formula	symmetry	functional	mean atomic volume [Å3/atom]
LiYCu4	F-43m	HSE06	15.5